crystal & case & theory & remark & bond distance of the new Ni-O bond in the product state [Å] \\
\hline
amorphous SiO$_{2}$ surface with an OH density of 4.1 nm⁻² & reaction O-H* + O-Ni(iPr-amd)* → (O)2Ni* + HiPr-amd (later ligand exchange; following O-H* + Ni(iPr-amd)2 → O-Ni(iPr-amd)* + HiPr-amd; the grafted Ni is bonded to one O of the surface; iPr-amd = N,N'-diisopropylacetamidinato), 1.45 nm² surface cell & r2SCAN+rVV10 & may be largely strain; one patch of a glass that a learned potential made & 1.74 \\